DFT results

- Cu2LaGeSi (#107), As(Si), substitution level 1/5: N12 (remark: doubtful: it includes the strain energy of another functional's geometry) substitutional energy -0.07 eV
- V3Ta3O13 (#8), S(O) (site 12 of 13), substitution level 1/26: GGA-PBEsol (remark: doubtful: it relaxed to a cell whose proportions differ from the given one's by over 8%) substitutional energy 4.61 eV
- ZnLiCl3 (#36), Cu(Zn), substitution level 1/6: HSE06+D3(BJ) (remark: doubtful: it includes the strain energy of another functional's geometry) substitutional energy 2.34 eV
- α-Bi2Te3, Ru(Bi), substitution level 1/14: r²SCAN+rVV10+SOC (remark: doubtful: it includes the strain energy of another functional's geometry) substitutional energy 0.86 eV